DFT results

- Mg2Cd3S4Se (R3m), (11-20) surface, 8.2 Å film: MS-PBEl (remark: doubtful: it includes the strain energy of another functional's geometry) surface energy 0.37 J/m2
- La4Br5Cl (C2/m), (010) surface, 6.0 Å film: r²SCAN mean distance to the nearest neighbour 2.932 Å, distance between the film's outermost nuclei 4.468 Å, shortest distance between two atoms 2.726 Å
- Hf3Ta2S2Se8 (No. 8): LDA density of states within about 0.4 eV of the Fermi level 0.328 states/eV per atom
- (001)-oriented Zr2BN surface (No. 63), slab thickness = 4.8 Å: r²SCAN density of states within about 0.2 eV of the Fermi level 0.545 states/eV per atom
- ScSbSeTe2 (C2/m): rev-vdW-DF2 density of states within about 0.4 eV of the Fermi level 0.214 states/eV per atom
- cubic MgO2, Cd_Mg center, 1 of 16 replaced: HSE06 substitution energy 4.01 eV
- (010)-oriented HfZr2TiN2 surface (No. 38), slab thickness = 3.8 Å: PBEsol surface energy 2.37 J/m2
- (11-20)-oriented CsLaTe2 surface (No. 160), slab thickness = 4.7 Å: SG4 ionization potential 4.70 eV
- Y2Ir2O7 (Fd-3m), Sb substituting for Ir, 1 in 8: HISS density of states within about 0.4 eV of the Fermi level 0.126 states/eV per atom
- (100)-oriented Cd5S4Se surface (No. 82), slab thickness = 18.6 Å: r²SCAN+rVV10 calculated band gap 1.04 eV
- KLiZnO2 (C2/m): HSE06 volume 12.9 Å³/atom
- Cs3Te2Se2 (No. 2): vdW-DF3-opt1 (remark: doubtful: it includes the strain energy of another functional's geometry) formation energy -0.83 eV/atom
- Y3Mn2Ge7 (No. 10): r²SCAN lattice constant a 4.233 Å, lattice constant b 4.243 Å, lattice constant c 12.68 Å
- Fr2ZnTe2 (No. 15), neutral H_i center, 30-atom simulation cell: HSE06 calculated widest gap near the Fermi level 1.300 eV, calculated gap between filled and empty levels 1.300 eV, net spin moment of the cell 1 μB
- (110)-oriented TaMn surface (No. 221), slab thickness = 6.4 Å: r²SCAN+SOC surface energy 2.87 J/m2
- CaV4O10 (No. 6), Zr_V center (site 1 of 4), 1 of 8 replaced: HSE06 (remark: doubtful: it includes the strain energy of another functional's geometry) substitution energy -1.28 eV
- Ti2Mo2S7Te (P3m1), Zr substituting for Ti (3-fold site), 1 in 8: LDA (remark: doubtful: it includes the strain energy of another functional's geometry) substitution energy -0.03 eV
- TaSn2S4Se2 (C2/m), neutral S vacancy (next to 1 Sn and 2 Ta), 27-atom cell: r²SCAN+D3(BJ) mean outward shift of the defect site's first shell of neighbours 0.324 Å, largest shift of a host atom 0.581 Å
- (010)-oriented BeZnTe2 surface (No. 33), slab thickness = 12.4 Å: r²SCAN electron affinity 3.08 eV
- Ta4IrRhNi16 (No. 2): HSE06 energy of mixing from Ta2RhNi8 and Ta2IrNi8 in the C2/m structure -0.163 meV/atom
- LaPd2Ge (No. 62), Cd_Pd center, 1 of 16 replaced: r²SCAN substitution energy 1.37 eV
- (11-20)-oriented TaNbC surface (No. 156), slab thickness = 6.2 Å: LDA work function 3.82 eV
- InGa4P5 (No. 119): PBEsol formation energy -0.35 eV/atom
- SrMgZnCuSi2 (No. 12): HSE06 formation energy -0.25 eV/atom